Q: What does B3LYP-D4/C-PCM give for the InAs model cluster In(OH)2(H2O)-AsH2 at the third transition state of its indium–arsenic bond cleavage by HCl in aqueous medium (3 further explicit waters, etchant at 1 mol/L, its parts already together, a path on which the metal first binds the new group; at this point: In-As breaks)?
A: The In–As distance to the leaving group is 3.450 Å and the absolute value of the imaginary frequency is 56 1/cm.

Task: estimate the B3LYP-D4/C-PCM result for the second transition state in the aqueous cleavage of the In-As bond of InCl2(H2O)-AsH2 (a cluster model of InAs) by acid hydrolysis with H3O⁺ (3 further explicit waters, etchant at 1 mol/L, hydrolysis; at this point: In-As breaks) (remark: the vibrations don't confirm a saddle).
Answer: In–As distance to the leaving group 3.950 Å and absolute value of the imaginary frequency 5 1/cm